Formula, Case, Functional, Remark, Thermodynamic energy threshold E_thr at 0 K [eV]
gas-phase ion-pair formation e⁻ + guan → (CH3)2NCNCH(CH3)2⁺ + NiPr⁻ + e⁻, "parent molecule: the neutral radical of the N,N'-diisopropyl-2-dimethylamidoguanidinato ligand", r2SCAN-D4//ωB97X-D3(BJ), not checked against measurements, 8.32
gas-phase dissociative ionization e⁻ + ZrCl2(NMe2) → ZrCl2⁺ + NMe2 + 2 e⁻, -, ωB97M-V//ωB97X-D3(BJ), not checked against measurements, 11.29
the gas-phase dissociative ionization e⁻ + HfCl2(NH2) → HfCl(NH2)⁺ + Cl + 2 e⁻, -, r2SCAN-D4//ωB97X-D3(BJ), not checked against measurements, 12.19
"dissociative attachment of a free electron to SiFCl2Br (gas phase, products SiCl2Br⁻ and F)", -, ωB97M-V//ωB97X-D3(BJ), not checked against measurements, 3.47
process BO(g) + e⁻ → B⁺(g) + O(g) + 2e⁻, -, r2SCAN-D4//ωB97X-D3(BJ), not checked against measurements, 17.34
gas-phase dissociative ionization e⁻ + SeH(iPr) → Se(iPr) + H⁺ + 2 e⁻, -, PBE0-D3(BJ)//ωB97X-D3(BJ), not checked against measurements, 16.77
gas-phase ion-pair formation e⁻ + SiMe(NC4H8) → Si(NC4H8)⁺ + CH3⁻ + e⁻, ligand: pyrrolidino, CCSD(T)//ωB97X-D3(BJ), not checked against measurements, 9.29
the gas-phase dissociative ionization e⁻ + SiMe3(nPr) → SiMe2(nPr) + CH3⁺ + 2 e⁻, -, B2GP-PLYP-D3(BJ)//ωB97X-D3(BJ), not checked against measurements, 13.64